DFT results

When Cu2MnTiS4 (copper manganese titanium sulfide) [Fmm2] (at the lattice parameters of Cu2MnZrS4) is calculated with DFT-r2SCAN, the shear modulus (Hill average) is 22.84 GPa, the Young's modulus (Hill average) is 60.93 GPa, the largest spin moment on one atom is 4.350 μB, the Poisson's ratio (Hill average) is 0.334, the longitudinal speed of sound in a polycrystal is 5.002 km/s and the transverse speed of sound in a polycrystal is 2.498 km/s.